Computed values

a-InGaZnO4, O atom (bonded to 1 In and 2 Ga; 3.00 Å from the defect) at an O vacancy holding one H (charge +1; as H on metal; the missing O was bonded to 2 In and 1 Ga; nearest metals Ga at 1.9 Å, In at 2.1 Å, In at 2.7 Å, In at 3.5 Å and In at 3.6 Å) by HSE06 on r2SCAN geometries (remark: such values missed their lab check; a learned potential made the glass) -> ¹⁷O quadrupolar coupling constant C_Q 5.06 MHz